DFT results

Q: What does RPBE//rev-vdW-DF2 give for the reaction CH3N(C)CH2CNCH3* → CH3N(C)CH2CNCH2* + H* on Co(0001) (remark: not checked against measurements)?
A: The ΔE_rxn (species adsorbed separately) is 0.68 eV.